1. In4AlP4Sb in Imm2: HSEsol onset of strong absorption (10 per μm) 2.454 eV, reflectance at 589 nm 31.12 %, refractive index at 589 nm 3.499, extinction coefficient at 589 nm 0.282, refractive index at 193 nm 1.400, extinction coefficient at 193 nm 2.570